1. Bi diffusion along the Σ11 (113)[1-10] symmetric tilt grain boundary in fcc Rh: RPBE (remark: the same calculation in r2SCAN missed its lab check) migration barrier of the pair of substitutional Bi and a vacancy on Rh sites (along [1-10]) 1.63 eV, migration barrier of the pair of substitutional Bi and a vacancy on Rh sites (along [33-2]) 2.24 eV